dehydrated amorphous SiO₂ surface exposing strained silicon atoms and bearing 1.4 free OH groups per square nanometer, Hf atom (bonded to 4 O, and to O of the surface) of intact adsorbed Hf(OMe)4, θ = 0.69 nm⁻²
functional: r2SCAN ΔSCF on r2SCAN+rVV10 geometries
remark: not checked against measurements; one small patch, and a learned potential made the glass; the surface is metastable, as it has a lower form; at best metastable, as a reacted form is lower; less sure for a transition metal in a compound
core-level Hf 4f7/2 binding-energy shift (relative to Hf bonded to 4 O in gaseous Hf(OMe)4): 1.51 eV
initial-state part of the Hf 4f7/2 shift (relative to Hf bonded to 4 O in gaseous Hf(OMe)4): 2.22 eV
final-state (screening) part of the Hf 4f7/2 shift (relative to Hf bonded to 4 O in gaseous Hf(OMe)4): -0.71 eV

clean monoclinic HfO₂(001) surface, surface Hf atom (bonded to 4 O, and to Cl of the adsorbate; 0.8 Å below the adsorbate-free surface's top heavy atom) beside reacted HCl (split into Cl (on Hf) and H (on O)), θ = 0.95 nm⁻²
functional: HSE06 ΔSCF on r2SCAN+rVV10 geometries
remark: its lab check passed, but had no case like this; the surface is metastable, as it has a lower form; other products may be lower; less sure for a transition metal in a compound
Hf 4f7/2 relative binding energy (substrate line set to zero): -0.04 eV